Cu(BF4)F (C2/c), (130) surface | DFT (r2SCAN) | surface energy per unit area: 0.24 J/m²
AuBi3 (R-3m), (10-17) surface | r2SCAN+rVV10 | surface energy per unit area: 0.57 J/m²
Fe<sub>2</sub>Ni<sub>3</sub> (I4/mmm), (001)-oriented surface | DFT (r2SCAN) | surface energy per unit area: 2.41 J/m²
Sc<sub>4</sub>GaTe (Pnma), (102)-oriented surface | DFT (r2SCAN) | surface energy per unit area: 0.95 J/m²
CoNiSi (Pnma), (001)-oriented surface | DFT (r2SCAN) | surface energy per unit area: 2.23 J/m²
BeSnAsP (Cc), (10-1)-oriented surface | DFT (r2SCAN) (remark: may be polar) | surface energy per unit area: 0.93 J/m²
HfW (Pm-3m), (110) surface | DFT (r2SCAN) | surface energy per unit area: 2.29 J/m²
SrIn<sub>5</sub>O<sub>8</sub> (F-43m), (100)-oriented surface | DFT (r2SCAN) | surface energy per unit area: 0.69 J/m²
In<sub>5</sub>As<sub>3</sub>S<sub>3</sub> (Pmm2), (110)-oriented surface | DFT (r2SCAN) | surface energy per unit area: 0.58 J/m²
ZnAs2 (P21/c), (100) surface | DFT (r2SCAN) | surface energy per unit area: 0.42 J/m²
MgSnAsP (Cc), (021)-oriented surface | r2SCAN+rVV10 | surface energy per unit area: 0.83 J/m²
Ru5Si3 (Pbam), (201) surface | DFT (r2SCAN) | surface energy per unit area: 2.16 J/m²